TiSi2 on top of InP(001); r2SCAN with HSE06 band edges (remark: this method failed a lab check: a barrier's change between two contacts on one III–V crystal; this method failed a lab check: a barrier's change between two nitrides or other such compounds on Si or Ge); electron barrier height 0.33 eV; hole barrier height 1.01 eV
ScRh3(100)/MgO(100) stack; r2SCAN+rVV10 with HSE06 band edges (remark: this method failed a lab check: a barrier's change between two metals on one substrate); electron barrier height 3.52 eV; hole barrier height 3.17 eV